Calculated properties

PET-OMAD-S (machine-learned potential) predicts that the point defect Zn_{Al} in Al3 Nb4 in No. 65 (1 in 12) has a substitution energy of 0.34 eV. r²SCAN+D3(BJ) gives the point defect Ga_{V} in Hf1 S4 V1 in No. 164 (1 in 6) a density of states within about 0.4 eV of the Fermi level of 0.275 states/eV per atom, a spin polarisation near the Fermi level of 87.51 %, a net spin moment of the cell of 4 μB and a largest spin moment on one atom of 1.364 μB. HISS gives the Br3 Li1 Sn1(010) surface in No. 11 (6.5 Å film) an electron affinity of 3.46 eV. LDA predicts that ordered MoSe₁.₅Te₀.₂₅S₀.₂₅ in No. 1 (remark: doubtful: it includes the strain energy of another functional's geometry) has a formation energy of -0.58 eV per atom. PBEsol gives a (100) thin film of Mo4 Ta1 W4 (about 10 Å thick (on the ordered crystal's own axes), with Cr for the outermost Mo) a work function of 3.94 eV. r²SCAN-L gives ordered SrSnSe₁.₅S₀.₅ in No. 8 a mean electron effective mass of 0.18 electron masses. HISS gives a nanosheet of Co3 Ir1 Te8 in No. 12 (2 layers) a theoretical band gap of 0.00 eV. PBEsol gives Pd7 Ti3 in No. 12 a lowest optical phonon at the zone centre (negative if imaginary) of 85.54 cm⁻¹. r2SCAN gives In5 P2 S3 Sb1 in No. 25 a hole mass (harmonic mean over directions) of 0.188 m_e, a median energy of the optical transitions of 4.409 eV and an energy of mixing from In5Sb3S3 and In5P3S3 in the Pmm2 structure of 14.91 meV/atom. SG4 predicts that HfS2 in Fd-3m has a bulk modulus of 45 GPa. In experiments on HfS2 (P-3m1), the bulk modulus is 31.9 GPa. HISS predicts that a (010) thin film of Rh2 Ti1 (about 8 Å thick, with Ir for the outermost Rh) has a work function of 4.57 eV. r2SCAN gives N substituting for Se (site 1 of 2) in 4Hb-TaSe2 in P63/mmc (1 in 24) (remark: doubtful: it includes the strain energy of another functional's geometry) a substitution energy of 0.08 eV. LDA predicts that SrHN in Cmcm (remark: doubtful: it includes the strain energy of another functional's geometry) has a formation energy of -0.95 eV per atom. PBEsol predicts that As1 Sc4 Te3 in No. 139 has a bulk modulus of 73 GPa. MACE-MPA-0 (machine-learned potential) predicts that the point defect Sr_{Ca} in Ca2 Pd3 Zn1 in No. 166 (1 in 8) has a substitution energy of 0.35 eV. GAM predicts that Ni6ZnCdO14 in R3 has an energy of mixing from Ni3ZnO7 and Ni3CdO7 in the R-3 structure of 10.88 meV/atom.